Simulation summary

Within DFT-r2SCAN, a (311)-oriented fluorite-type PtIn2 surface (7.7 Å slab) is found to have a γ_surf of 1.17 J m⁻².
a (11-20)-oriented Zr2Pd3NiAl2 surface (No. 156) (10.5 Å slab) was studied in HISS (remark: doubtful: it includes the strain energy of another functional's geometry), where its γ_surf equals 1.96 J m⁻².
a (11-20)-oriented Hf3RhS6 surface (No. 148) (6.1 Å slab) was studied in HSE03, where its average DOS within approximately ±0.2 eV of the Fermi level equals 0.313 states/eV per atom.
CsScS2 (No. 160) was studied in r2SCAN+rVV10, where its atomic volume equals 25.6 Å³ per atom.